Calculated properties

At the TASK level, cubic BaSrZrMnO6 (F-43m, #216) (remark: not the ground state) shows a largest local spin magnetic moment μ_spin of 3.017 Bohr magnetons.
At the DFT-r2SCAN level, a Zr substitutional on Ti (Zr_Ti) (site 2 of 2) in orthorhombic Ti3GaO (Cmcm, #63) (1 in every 18 substituted) shows a substitutional energy of 0.32 eV.